Computed values

[DFT (PBE)] Cd₂Sc₂In₂O₇N (Cm, No. 8), small pair separation (remark: doubtful: it includes the strain energy of another functional's geometry): E_int of the pair (< 0 for attraction) = -1.367 eV
[PET-OMat-S (machine-learned potential)] Ta₂K₄Sb₂O₁₁N (P4mm, No. 99), intermediate pair configuration: E_int of the pair (< 0 for attraction) = -0.061 eV
[r2SCAN meta-GGA] B₁₁SiAs₂ (C2/m, No. 12), small pair separation (remark: doubtful: the cell, or its vacuum, may be too small for this result): E_int of the pair (< 0 for attraction) = 0.734 eV
[SevenNet-0 (machine-learned potential)] RuIn₈P₆As₃ (Cm, No. 8), pair in the far arrangement: E_int of the pair (< 0 for attraction) = -0.191 eV
[r2SCAN meta-GGA] Sn₆Hf₂PS₁₅ (Cm, No. 8), small pair separation: E_int of the pair (< 0 for attraction) = -0.169 eV
[DFT (PBEsol)] ordered BSi₆.₅Sn₇.₅ (Cm, No. 8), small pair separation (remark: doubtful: it includes the strain energy of another functional's geometry): E_int of the pair (< 0 for attraction) = 0.271 eV
[GFN1-xTB (tight binding)] AlSi₅Ge₆ (P3m1, No. 156), small pair separation: E_int of the pair (< 0 for attraction) = 0.441 eV
[PET-OMat-S (machine-learned potential)] Sr₆Si₄Sb₇Se (P1̄, No. 2), intermediate pair configuration: E_int of the pair (< 0 for attraction) = 0.217 eV